SrHfO3 perovskite, Sr site shared with 1 Bi and 1 K per 8 formula units (most stable of the arrangements considered, mechanically free, symmetry Pm, pseudocubic a, b, c from shortest to longest) was studied in PBEsol (remark: not checked against measurements; the cell is polar, so this may be a frozen ferroelectric's response; includes local shifts around the defects), where its polarization estimated from nominal ionic charges equals 6.0 μC/cm².
Within r2SCAN+rVV10, (Zn, Sb) co-doped anatase TiO2 (4 Zn_Ti + 8 Sb_Ti in 12 f.u.) (energetically most favorable arrangement found, no external stress, Cm space group, axes of the anatase parent cell with a ≤ b) (remark: not checked against measurements; includes local shifts around the defects) is found to have a polarization estimated from nominal ionic charges of 2.0 μC/cm².
rock-salt MgO with 2 Ge for Mg and 2 Mg vacancies in 16 formula units (lowest arrangement found, stress-free, space group P4/mmm, pseudocubic axes a ≤ b ≤ c) was studied in LDA (remark: not checked against measurements; functionals disagree on whether it's polar; includes local shifts around the defects), where its polarization estimated from nominal ionic charges equals 0.0 μC/cm².
Sn-alloyed RP Sr5Ti4O13 (1 Ti → Sn per 2 f.u.) (zero-stress geometry, space group P1, axes taken from the ideal Ruddlesden-Popper cell, a ≤ b) was studied in PBEsol (remark: not checked against measurements; functionals disagree on whether it's polar; the cell is polar, so this may be a frozen ferroelectric's response; includes local shifts around the defects), where its polarization estimated from nominal ionic charges equals 1.6 μC/cm².
perovskite SrTiO3 with 2 Na for Sr and 1 O vacancy in 8 formula units (lowest arrangement found, stress-free, space group P1, pseudocubic axes a ≤ b ≤ c) was studied in PBEsol (remark: not checked against measurements; the cell is polar, so this may be a frozen ferroelectric's response; its symmetry isn't settled; omits the quantum motion that keeps real SrTiO3 non-polar; includes local shifts around the defects), where its polarization estimated from nominal ionic charges equals 12.4 μC/cm².
Within LDA, anatase-phase TiO2 with 1 Ti replaced by In and 1 O replaced by Cl in a cell of 16 formula units (lowest-energy configuration found, zero stress, space group Pm, axes of the ideal anatase cell with a ≤ b) (remark: not checked against measurements; the cell is polar, so this may be a frozen ferroelectric's response; includes local shifts around the defects) is found to have a polarization estimated from nominal ionic charges of 3.9 μC/cm².
Within PBEsol, an anatase TiO2 supercell of 16 formula units with 1 Al and 1 V substituting for Ti (lowest-energy configuration found, zero stress, space group Pm, axes of the ideal anatase cell with a ≤ b) (remark: not checked against measurements; the cell is polar, so this may be a frozen ferroelectric's response; includes local shifts around the defects) is found to have a polarization estimated from nominal ionic charges of 3.2 μC/cm².
TiO2:Y,P (rutile, 1 Y_Ti + 1 P_Ti in 16 f.u.) (lowest-energy configuration in the search, zero-stress geometry, symmetry P1, a ≤ b along the parent rutile axes) was studied in LDA (remark: not checked against measurements; the rutile cell can't hold a distortion that may lower it; the cell is polar, so this may be a frozen ferroelectric's response; undoped rutile TiO2 comes out much too soft; includes local shifts around the defects), where its polarization estimated from nominal ionic charges equals 11.3 μC/cm².